## In-Ga-O in the amorphous phase (In:Ga at. ratio 1:5), O atom (neighbours Ga at 1.86 Å (which has 4 O), Ga at 1.98 Å (5 O), In at 2.17 Å (6 O); 2.86 Å from the defect) at an O vacancy with one H 3.0 Å away (charge 0; as H on metal; the missing O was bonded to 3 Ga; the metals nearest to the vacant site are Ga at 1.6 Å, Ga at 1.8 Å, Ga at 2.2 Å, Ga at 3.5 Å and Ga at 3.5 Å)
r²SCAN results
remark: not checked against measurements; a learned potential made the glass; this form is never the stable one in HSE06
one-third of the trace of the ¹⁷O hyperfine tensor: -62.0 MHz
smallest-magnitude ¹⁷O A-tensor principal component: -43.0 MHz
¹⁷O hyperfine coupling Ayy (intermediate-magnitude principal value): -44.0 MHz
largest-magnitude principal value of the ¹⁷O hyperfine tensor: -101 MHz

## non-crystalline In–Ga–Zn oxide with [In]:[Ga]:[Zn] = 5:1:6, Zn atom (with a share of the trapped electrons; neighbours O at 1.93, 2.01 and 2.09 Å; nearest metal In at 2.62 Å; 4.12 Å from the defect) at interstitial H (charge -1; as a hydroxyl; nearest metals Ga at 2.4 Å, In at 2.5 Å, Ga at 2.5 Å, Zn at 2.6 Å and Zn at 2.6 Å)
LAK on r2SCAN geometries results
remark: such values missed their lab check; a learned potential made the glass; it may ionize in a larger cell; metals trap two of the electrons, and in HSE06 such forms are almost never as stable as charge +1; includes a lasting rearrangement of the glass; the sign means little, as η is near 1
⁶⁷Zn C_Q: -16.0 MHz
ηQ: 0.95

## Co diffusion along the Σ11 (332)[1-10] symmetric tilt grain boundary in fcc Cu
r²SCAN results
remark: this method missed its lab check
energy of Co in the substitutional position above its ground-state configuration there: 0.00 eV
substitutional cobalt–copper vacancy pair energy relative to the most stable cobalt state there: 0.57 eV
relative energy of the Co interstitial or interstitialcy, referenced to the most stable Co state there: 0.75 eV

## rutile GeO2 [P42/mnm], Ga_Ge center, charge 0, spin 1/2, about Cs symmetry, nucleus: O with 2 Ge at 1.97 to 2.00 Å and 1 Ga at 2.06 Å, with the most spin
DD-PBE0 on HSE06 geometries results
¹⁷O Fermi contact term: -54.3 MHz
axial component of the ¹⁷O hyperfine tensor, (A∥ − A_iso)/2: -124 MHz
quadrupolar coupling constant χ of oxygen-17: -11.3 MHz
net unpaired spin inside the atomic Voronoi polyhedron: 0.809 electrons

## Ga-Zn-O in the amorphous phase (Ga:Zn at. ratio 1:5), Zn atom (bonded to 4 O; 2.45 Å from the defect) at interstitial H (charge +1; as a hydroxyl; nearest metals Zn at 2.4 Å, Zn at 2.5 Å, Zn at 2.6 Å, Zn at 2.8 Å and Zn at 2.8 Å)
HSE06 on r2SCAN geometries results
remark: such values missed their lab check; a learned potential made the glass
⁶⁷Zn C_Q: 17.6 MHz

## anatase TiO2 with 1 In for Ti and 1 Ta for Ti in 16 formula units, lowest arrangement found, stress-free, space group Pmm2, the ideal anatase cell's axes a ≤ b
LDA results
remark: the same calculation in r2SCAN+rVV10 missed its lab check; functionals disagree on whether it's polar
soft TO mode frequency for E ∥ a: 40 cm^-1
ω_soft (E ∥ b): 107 cm^-1
ω_soft (E ∥ c): 316 cm^-1
soft-mode fraction of the ionic dielectric constant along a: 0.41
ratio of the soft-mode dielectric strength to the ionic permittivity along b: 0.14
soft-mode fraction of the ionic dielectric constant along c: 0.23

## GaN, Ge_Ga–N_i pair, charge +1, spin 1/2, about C1 symmetry, nucleus: N with 1 N at 1.33 Å and 2 Ga at 1.89 to 1.90 Å, part of the defect and with the most spin
r2SCAN on HSE06 geometries results
remark: in a test radical the isotropic part was over 25% off the all-electron value
¹⁴N Fermi contact hyperfine constant: 34.9 MHz
dipolar hyperfine coupling T of ¹⁴N (A∥ = A_iso + 2T): 27.8 MHz

## hydrogen-terminated silicon (100) in the 2×1 reconstruction (one H at each end of every dimer), one impact of a neutral 15 eV Ar atom, normal incidence, aimed 0.1 Å from the middle of the widest gap between the top atoms, path passing 1.91 Å from Si 1.2 Å below the top and 0.15 Å from Si 2.5 Å below the top, slab at 0 K
PBEsol molecular dynamics results
remark: not checked against measurements; one trajectory, not a mean
maximum depth d_max of Ar below the topmost host atom (negative above it): 1.37 Å
maximum recoil energy of any slab atom: 3.89 eV

## Se-substituted AlN (P63mc, N-site dopant fraction 6.25%, dopant concentration 3.0×10²¹ cm⁻³), periodically doped with neutral impurities, r2SCAN cell parameters from before doping, excluding SOC
r²SCAN results
remark: not checked against measurements; the structure may be peculiar to so small a cell
computed average minority-spin in-gap impurity band energy relative to the VBM: 0.19 eV
computed minority-spin in-gap impurity band minimum (energy above the VBM): -0.26 eV
computed minority-spin in-gap impurity band maximum above the valence band edge: 0.55 eV
in-gap impurity band (IB) occupancy for minority spin: 100 %
in-gap IB weight on Se (minority spin, ↓): 35 %
total projected weight on Se's neighbors of the in-gap impurity states in the minority spin channel: 11 %

## dissociation of adsorbed IrF6 into adsorbed IrF5 and F on F-precovered Ir(211) (11.0 F atoms per nm²), slab area 1.09 × 10⁻¹⁴ cm² per cell
RPBE//rev-vdW-DF2 results
remark: the layer rearranges into a higher form than its reference, and a lower one may exist; the barrier may be too high, as the path starts above the reactants' lowest state; a lower path, on which other bonds change too, may exist; the reactant is unbound in this method, so this means little
activation energy from the adsorbed reactant: 0.90 eV

## α-cristobalite SiO2(101) with 4.9 single silanols per nm², band of the antisymmetric Hf-N stretch of N bonded to two C and Hf (mixed with the rock of CH3 bonded to N; symmetric N-C stretch of CH3 bonded to N; one mode per cell) at the reacting site after the step Ge-O-H* + Hf(NMe2)4 → Ge-O-Hf(NMe2)3* + HNMe2 (earlier: GeCl4 binds at O-H and loses Cl as HCl, then H2O replaces the grafted group's Cl with OH, releasing HCl (three times)), 1.6 nm² cell
rev-vdW-DF2 results
remark: the product may have lower forms
average bond length for the stretching mode: 2.036 Å

## Na_Ni substitutional defect in amorphous Ni50Ta50, averaged over sites
r²SCAN results
remark: not checked against measurements; a learned potential made the glass; only 2 sites gave a value
substitutional formation energy referenced to bulk Na and bulk Ni: 3.76 eV

## O vacancy in amorphous In–Sn–O with a cation ratio In:Sn of 1:1, averaged over 3 sites whose O site has 2 In and 1 Sn neighbours
HSE06 results
remark: a learned potential made the glass; not checked against measurements
lowest single-hop vacancy migration barrier, charge +2: 0.74 eV

## non-crystalline In–Ga–Zn oxide with [In]:[Ga]:[Zn] = 5:1:3, O atom (of a hydroxyl; neighbours In at 2.19 Å (which has 6 O), In at 2.32 Å (5 O), In at 2.41 Å (6 O); H at 0.985 Å; 0.98 Å from the defect) at two interstitial H from a split H2 (charge 0; as one H on metal and a hydroxyl; the metals nearest to either H are Zn at 1.7 Å, Zn at 2.0 Å, In at 2.5 Å, In at 2.6 Å and In at 2.6 Å)
LAK on r2SCAN geometries results
remark: such values missed their lab check; a learned potential made the glass
electric quadrupole coupling constant C_Q of the O-17 nucleus: -5.20 MHz
ηQ: 0.34

## CCF3 adsorbed on Rh(100)
rev-vdW-DF2 results
sum of net atomic Bader charges over the adsorbate: -0.58 e
work-function difference between the surface with and without the adsorbate, one adsorbate per 1.16 nm²: 0.36 eV
harmonic ν_max of the adsorbate: 1128 cm^-1

## bare bixbyite In2O3(111), C atom (in C5H7O2; bonded to 3 H and C; one of 2 alike) of reacted acetylacetone (enol) (split into C5H7O2 (on In) and H (on O)), coverage 0.56 per nm²
r2SCAN ΔSCF on r2SCAN+rVV10 geometries results
remark: not checked against measurements; other products may be lower
core-level C 1s binding-energy shift relative to C bonded to 3 H and C in gaseous Hacac, a mean over 2 such atoms: -0.78 eV
initial-state part of the C 1s shift (relative to C bonded to 3 H and C in gaseous Hacac, a mean over 2 such atoms): 0.51 eV
final-state (screening) part of the C 1s shift (relative to C bonded to 3 H and C in gaseous Hacac, a mean over 2 such atoms): -1.29 eV

## bare alpha-Al2O3 (0001), surface Al atom (bonded to 3 O, and to F of the adsorbate; 0.3 Å above the adsorbate-free surface's top heavy atom; Al-O 1.68 to 1.78 Å, Al-adsorbate F 1.89 Å) beside intact adsorbed SF4, surface concentration Γ = 0.73 nm⁻²
PBEsol ΔSCF on r2SCAN+rVV10 geometries results
remark: its lab check passed, but had no case like this; partly dissociated, with a bond stretched by over 18%; at best metastable, as a reacted form is lower
Al 2p3/2 binding energy shift relative to the substrate peak: 0.81 eV

## MoP [P-6m2], Ca_Mo center, element-rich limits at μi = μi(pure element) or where a vacancy formation energy reaches zero, other compounds neglected
optB86b-vdW on r2SCAN geometries results
remark: not checked against measurements
Ca impurity formation energy in the Mo-rich limit, referenced to bulk Ca: 1.35 eV
Ca impurity formation energy in the P-rich limit, referenced to bulk Ca: -0.02 eV

## molybdenite (MoS2) [P63/mmc], H_i center, M_tot = 0 μ_B at q = +1, M_tot = 1 μ_B at q = 0
DD-r2SCAN results
remark: such values missed their lab check
vertical photoionization energy for electron emission from charge state 0: 1.17 eV
classical (Franck-Condon) emission energy for radiative hole capture at charge 0: 0.19 eV

## ScAl [Pm-3m], Na on Al's site, rich limits set by the pure elements or spontaneous vacancies, ignoring other compounds
PBEsol on r2SCAN geometries results
remark: not checked against measurements
Na impurity formation energy in the Sc-rich limit, referenced to bulk Na: 0.97 eV
Na impurity formation energy in the Al-rich limit, referenced to bulk Na: 1.90 eV

## interstitial H in amorphous Sn-Zn oxide (Sn:Zn = 1:1), charge -1, with H bonded to Sn at 1.69 Å, and 2.37 Å from the nearest O
r²SCAN results
remark: a learned potential made the glass; this method's wavenumbers just missed their lab check
highest-frequency H vibrational mode (harmonic): 1985 cm^-1
QTAIM charge of H: -0.24 e

## alpha-BeO, B_Be–Li_Be pair, charge 0, atom: O with 1 B at 1.45 Å, 2 Be at 1.66 to 1.67 Å and 1 Li at 1.86 Å, 1.4 Å from the defect
r2SCAN ΔSCF results
remark: such values missed their lab check
EB(O 1s) − EB(O 1s, perfect crystal): 0.42 eV
initial-state component of the oxygen 1s XPS chemical shift, referenced to the defect-free host: 0.34 eV
final-state contribution to the O 1s core-level shift relative to the perfect crystal: 0.08 eV

## an extra Y atom in amorphous Si2N2O, Fermi level at mid-gap
r2SCAN+rVV10 on r2SCAN geometries results
remark: not checked against measurements; a learned potential made the glass; the guest binds to a flaw of the glass in some cells
most stable charge state: 1 e

## RhCl3* decomposition to RhCl2* + Cl* over Al/Rh-terminated RhAl(110) with 15.8 atoms/nm² of predeposited rhodium, slab area 1.01 × 10⁻¹⁴ cm² per cell
r2SCAN+rVV10//rev-vdW-DF2 results
remark: the same calculation in rev-vdW-DF2 missed its lab check on clean surfaces' barriers; the surface itself rearranges; it may split as it lands
activation energy from the adsorbed reactant: 0.25 eV

## [Ba(NH3)(H2O)8]2+ cation in aqueous media, capped square antiprismatic, singlet
B3LYP-D4/C-PCM with 12 explicit outer waters results
nHB accepted from outer-shell waters: 7

## amorphous In-Ga-Zn oxide (In:Ga:Zn = 1:1:2), Zn atom (bonded to 4 O; 3.95 Å from the defect) at interstitial H (charge +1; as a hydroxyl; nearest metals Ga at 2.4 Å, Zn at 2.5 Å, Ga at 2.7 Å, Zn at 2.8 Å and In at 2.9 Å)
r²SCAN results
remark: not checked against measurements; a learned potential made the glass; without the cell's charged background, about 0.2 eV higher per unit of positive charge; with the core hole its sign may differ
initial-state ΔBE(Zn 1s) vs. the Zn mean in the defect-free film: -0.09 eV
ΔEB(Zn 1s, initial state) with respect to the same site in the defect-free cell: 0.01 eV

## fluorinated bixbyite Y2O3(111), F areal density 3.1 × 10¹⁴ cm⁻², reaction Y* + 3 F* + pyridine(g) → Y vacancy + YF3(py)(g) (py = pyridine) at a top Y atom (originally bonded to 3 O and 3 F), periodic surface cell, 1.94 nm² in area
rev-vdW-DF2//r2SCAN+rVV10 results
remark: not checked against measurements
overall reaction energy, normalised to the number of atoms removed: 6.44 eV

## MgO [Fm-3m], Re on Mg's site, charge +3, spin 1, about D4h symmetry, nucleus: O with 6 Mg at 2.04 to 2.14 Å, 4.68 Å from the atom with the most spin, mean of 8 alike
r2SCAN on HSE06 geometries results
quadrupolar coupling constant χ of oxygen-17: -0.27 MHz
net unpaired spin inside the atomic Voronoi polyhedron: 0.001 electrons

## monoclinic ZrO2 [P21/c], C on O's site next to Hf on Zr's site, charge +1, spin 1/2, on the O site with 3 Zr at a mean 2.09 Å, about C1 symmetry, nucleus: Hf with 6 O at 2.08 to 2.27 Å and 1 C at 2.22 Å, part of the defect, 2.22 Å from the atom with the most spin
PBEsol on HSE06 geometries results
remark: the isotropic part lacks core polarization
¹⁷⁷Hf Fermi contact hyperfine interaction: -10.8 MHz
dipolar ¹⁷⁷Hf hyperfine coupling constant T (A∥ = a_iso + 2T): 1.55 MHz

## N dangling bond (backed by two Si) with added H near the interface of Si3N4 on the polar faces of GaN, Si3N4/GaN interface #2 (N-polar, (000-1)), 1.8 Å on the amorphous Si3N4 side
r²SCAN results
remark: one site in one model; a lower structure may be missing; not checked against measurements
ΔE_rxn for passivation at EF = (EC + EV)/2 of GaN (molecular H2 reservoir, negative = exothermic): -2.08 eV

## otherwise H-covered InN(0001), reaction GaCl(g) + NH2* → NH(GaHCl)* (insertion in a surface bond) at a surface In atom, H on three top atoms in four, a neighbouring In bears H, 1.30 nm² cell
RPBE//r2SCAN+rVV10 results
remark: not checked against measurements; other bonds change too; the surface rearranged as it relaxed
activation barrier relative to the start of the reaction pathway: 2.82 eV
TS energy vs. separated reactants: 1.81 eV
activation energy for the back reaction: 1.93 eV

## α-In2Se3-type Al2SeTe2 monolayer ordered Te-Al-Se-Al-Te upward, polar starting point (bottom metal in tetrahedra, top metal in octahedra), relaxed
PBEsol results
remark: not checked against measurements
lattice const.: 3.993 Å
vertical distance between the topmost and bottommost atoms: 6.51 Å
zX,mid − (zM1 + zM2)/2: 0.419 Å
P_2D (out of plane, positive upward): -12.62 pC/m
electrostatic potential difference (top vacuum minus bottom vacuum): -1.425 V